First-principles data

strontium titanium nitride (SrTi$_2$N$_3$) in Immm
functional: DFT (r2SCAN)
average DOS within approximately ±0.2 eV of the Fermi level: 0.351 states/eV per atom
intraband plasma frequency ω$_p$ (isotropic average): 2.872 eV
product of resistivity and electron mean free path, averaged over directions: 21.72 10⁻¹⁶ Ω m²

RuPt$_5$ intermetallic in Cmmm
functional: r2SCAN+rVV10
average DOS within approximately ±0.2 eV of the Fermi level: 1.465 states/eV per atom

Ga$_2$AlBSb$_4$ in P3m1
functional: vdW-DF3-opt1
average DOS within approximately ±0.2 eV of the Fermi level: 0.052 states/eV per atom

Ge6SiC in P3m1, -1.5% biaxial strain in the (0001) plane
functional: HISS
average DOS within approximately ±0.2 eV of the Fermi level: 0.040 states/eV per atom
energy difference ΔE with respect to the unstrained lattice: 6.187 meV/atom
average in-plane stress (tensile positive): -3.524 GPa

Cu$_5$Ag intermetallic in P$\bar{6}$m2
functional: r2SCAN+rVV10
remark: doubtful
average DOS within approximately ±0.2 eV of the Fermi level: 0.301 states/eV per atom

Mo$_5$W intermetallic in P4/mmm, on the lattice of Ta5W
functional: GAM
average DOS within approximately ±0.2 eV of the Fermi level: 0.616 states/eV per atom

EuLaZn$_3$In intermetallic in P3m1
functional: DFT (r2SCAN)
average DOS within approximately ±0.2 eV of the Fermi level: 1.056 states/eV per atom
spin polarisation near the Fermi level: 32.40 %
G$_{VRH}$: 25.43 GPa
polycrystalline Young's modulus (Hill): 64.20 GPa
elastic tensor component C$_{11}$: 99.98 GPa
elastic tensor component C$_{12}$: 27.06 GPa

TaRuCo intermetallic in P6$_3$/mmc, +3% uniaxial strain along [0001]
functional: v2-sregTM
average DOS within approximately ±0.2 eV of the Fermi level: 0.634 states/eV per atom